DFT results

Cs3VSe4 in Pnma, temperature: 300 / Boltzmann equation in r2SCAN / r2SCAN average phonon linewidth-to-frequency ratio at 300 K: 8.6 %